First-principles data

At the r2SCAN+rVV10 level, SbGaP<sub>2</sub> (P3m1, #156) shows a volume of 25.9 Å³/atom. At the DFT-LDA level, FeCoPt (C2/m) (+2% biaxial strain in the (100) plane) shows a density of states within about 0.2 eV of the Fermi level of 1.051 states/eV per atom, a spin polarisation near the Fermi level of -48.35 %, a largest spin moment on one atom of 2.703 μB, an energy relative to the unstrained cell of 11.73 meV/atom and a mean in-plane stress, positive in tension of 7.941 GPa. According to WC, intermetallic Fe<sub>4</sub>Ni (Fmmm, #69) (remark: doubtful: it includes the strain energy of another functional's geometry) has a formation energy of 0.01 eV/atom. At the PBEsol+SOC level, fluorite CdF2 (Fm-3m) (-4.5% uniaxial strain along [110]) (remark: doubtful) shows a hole mass (harmonic mean over directions) of 2.044 m_e.